Computed values

With HSE06+D3(BJ)//r2SCAN+rVV10, we obtain for a single Ti adatom on β-Si3N4(10-10) with 4.5 NH2 and 4.5 NH per nm² (unreacted with the surface) (remark: the same calculation in r2SCAN+rVV10 missed its lab check; may include a change of the surface itself) an atomic binding energy to the surface, referenced to the atom in vacuum (positive if bound) of 1.46 eV.